Formula, Symmetry, Functional, Remark, Result
CaLaYAg, P4mm, DFT (r2SCAN), "metallic, and in good metals electrons carry most of the heat", electronic thermal conductivity by Wiedemann Franz at 300 K (PBEsol) 8.2 W/(m K); bulk over shear modulus 1.79; longitudinal sound speed 3.37 km/s; transverse sound speed 1.91 km/s; mean sound speed 2.13 km/s; Debye temperature 200 K; minimum lattice thermal conductivity 0.40 W/(m K)
ordered Hf0.75Zr0.25Bi, #59, r²SCAN+rVV10, -, calculated band gap with spin-orbit coupling 0.00 eV
ScIn, P4/mmm, DFT (r2SCAN), "metallic, and in good metals electrons carry most of the heat", electronic thermal conductivity by Wiedemann Franz at 300 K 36 W/(m K); bulk over shear modulus 1.83; longitudinal sound speed 4.58 km/s; transverse sound speed 2.57 km/s; mean sound speed 2.86 km/s; Debye temperature 303 K; minimum lattice thermal conductivity 0.68 W/(m K)
Y2ScIn9, #123, DFT (r2SCAN), -, elastic constant (C11) 99.3 GPa; elastic constant (C12) 43.0 GPa; elastic constant (C13) 42.3 GPa; elastic constant (C33) 99.9 GPa; elastic constant (C44) 26.3 GPa; elastic constant (C66) 26.0 GPa
Cu5IrCl12, #12, r²SCAN+U+rVV10, -, states at the Fermi level per eV per atom of its element (Cu 3d) 0.57; states at the Fermi level per eV per atom of its element (Ir 5d) 0.23; states at the Fermi level per eV per atom of its element (Cl 3p) 0.15
Y2AgGa3, #194, DFT (r2SCAN), -, calculated band gap 0.00 eV
C6H3ClF5N, P-1, r²SCAN+rVV10, -, mean Bader charge (C) 0.62 e; mean Bader charge (H) 0.51 e; mean Bader charge (N) -1.20 e; mean Bader charge (Cl) -0.72 e; mean Bader charge (F) -0.66 e
YZn10Ga2, Fmmm, DFT (r2SCAN), -, mean Bader charge (Y) 1.60 e; mean Bader charge (Zn) -0.10 e; mean Bader charge (Ga) -0.28 e
Ni3Pt4Al2, #12, DFT (r2SCAN), -, magnetisation 0.19 T; spin polarisation at Fermi level -44 %
K3PaTi2Te6, C2/m, r²SCAN+rVV10, -, mean Bader basin volume (K) 22.1 Å³; mean Bader basin volume (Pa) 23.0 Å³; mean Bader basin volume (Ti) 13.2 Å³; mean Bader basin volume (Te) 44.8 Å³
La2BiCuS5, #62, DFT (r2SCAN), -, field gradient Vzz (Bi) 2.16 ×10²¹ V/m²; field gradient's asymmetry (Bi) 0.96; quadrupole coupling size (Bi) 22.0 MHz; highest NQR line (Bi) 3.38 MHz; field gradient Vzz (Cu) 2.31 ×10²¹ V/m²; field gradient's asymmetry (Cu) 0.84
Mg5In2Ga5, #12, DFT (r2SCAN), -, mean Bader charge (Mg) 1.48 e; mean Bader charge (In) -1.34 e; mean Bader charge (Ga) -0.95 e
Ba2BiAlS5, #62, r²SCAN+rVV10, -, quadrupole coupling size (Bi) 470 MHz; highest NQR line (Bi) 77.2 MHz; field gradient Vzz (Al) -1.43 ×10²¹ V/m²; field gradient's asymmetry (Al) 0.96; quadrupole coupling size (Al) 5.08 MHz; highest NQR line (Al) 1.35 MHz
PbFeMo2O8, #12, r²SCAN+U, -, formation energy -1.81 eV per atom
Ca3Ce2ThP6, #12, r²SCAN+rVV10, -, hole mass (at 2° from the normal to the ab plane) 1.3 m_e; hole mass (across that direction) 1.2 m_e
MgSnSb, #8, r²SCAN+rVV10, -, elastic constant (C44) 16.5 GPa; elastic constant (C55) 8.2 GPa; elastic constant (C66) 14.9 GPa; elastic constant (C15) 1.8 GPa; elastic constant (C25) -1.4 GPa; elastic constant (C35) -0.7 GPa
MoF4, #1, r²SCAN+U+rVV10, -, "electrons per atom (filled shells, Mo 4d) 3.4; band centre from the valence band top (filled shells, Mo 4d) -4.02 eV; electrons per atom (filled shells, F 2p) 5.5; band centre from the valence band top (filled shells, F 2p) -4.44 eV"
SrAlPuO6, #163, DFT (r2SCAN), -, "sizes of spin moments (with spin-orbit coupling, Pu) 1.07 μB; net spin moment (with spin-orbit coupling) 0.96 μB per formula unit"
Na4MgIn3, #115, DFT (r2SCAN), -, width of hyperbolic range 0.00 eV; mean interband ε2 from 800 to 2500 nm 20
ZrFe3Ge2, P63/mmc, DFT (r2SCAN), -, volume 14.6 Å³ per atom
V5Se8, #12, DFT (r2SCAN), -, elastic constant (C46) -5.3 GPa
Hf3Pd2ZnAl3, #189, DFT (r2SCAN), -, volume 17.3 Å³ per atom
Hf3NiPd2GaAl2, #38, DFT (r2SCAN), -, mean Bader basin volume (Hf) 14.1 Å³; mean Bader basin volume (Ni) 21.3 Å³; mean Bader basin volume (Pd) 24.5 Å³; mean Bader basin volume (Ga) 16.6 Å³; mean Bader basin volume (Al) 10.1 Å³
Rb2Au2PaTe4, #12, r²SCAN+rVV10, -, formation energy -0.87 eV per atom
TlFe2Cl8, #12, r²SCAN+U+rVV10, -, distance to the next valence band of its spin 0.90 eV
PaPuS3, #62, DFT (r2SCAN), -, plasma frequency 0.98 eV; rms Fermi velocity 1.59 ×10⁵ m/s; resistivity times mean free path 99.4 ×10⁻¹⁶ Ω m²; lowest plasma frequency 0.84 eV; highest plasma frequency 1.08 eV; resistivity times mean free path along best axis 85.3 ×10⁻¹⁶ Ω m²
C16H10Br12, P-1, hybrid DFT (HSE06), -, calculated band gap 3.34 eV
LaYMg6, #187, DFT (r2SCAN), -, field gradient Vzz (La) 4.67 ×10²¹ V/m²; field gradient's asymmetry (La) 0.00; quadrupole coupling size (La) 23.3 MHz; highest NQR line (La) 4.99 MHz; field gradient Vzz (Y) 2.96 ×10²¹ V/m²; field gradient's asymmetry (Y) 0.00
SrMgCu2Zn, #44, DFT (r2SCAN), -, width of hyperbolic range 0.00 eV; mean interband ε2 from 800 to 2500 nm 40
BiSnMoO6, #102, r²SCAN+U, -, other spins edge below the valence band top 0.63 eV; other spins edge above the conduction band bottom 0.40 eV
SrZn2F6, #162, DFT (r2SCAN), -, distance to the next valence band 0.00 eV
Sr3(BO3)2, #12, DFT (r2SCAN), -, elastic constant (C11) 194 GPa; elastic constant (C12) 43.3 GPa; elastic constant (C13) 58.7 GPa; elastic constant (C22) 179 GPa; elastic constant (C23) 68.7 GPa; elastic constant (C33) 107 GPa